We ran LDA on PbHgCuAgSe$_{4}$ in I$\bar{4}$ and found that its density of states within about 0.2 eV of the Fermi level is 0.271 states/eV per atom.